Q: What does GGA-PBEsol give for the band of the O-H stretch of weakly hydrogen-bonded OH bonded to Si (the higher in wavenumber of 2 such; 2 modes per cell) at the reacting site before the step O-H* + SiMe2(NMe2)2 → O-SiMe(NMe2)2* + CH4 on α-cristobalite SiO2(101) with a single-silanol density of 4.9 nm⁻² (1.6 nm² cell) (remark: not checked against measurements; rough, from few k-points)?
A: The total in-plane IR intensity per cell (both components added) is 790 km/mol.